CsBe<sub>4</sub>Sb<sub>3</sub> [P4/mmm], on the lattice of CsBe4As3 by DFT-r2SCAN → density of states within about 0.2 eV of the Fermi level 0.048 states/eV per atom, shear modulus (Hill average) 34.87 GPa, Young's modulus (Hill average) 92.65 GPa, elastic constant C11 151.4 GPa, elastic constant C12 49.24 GPa, elastic constant C13 72.39 GPa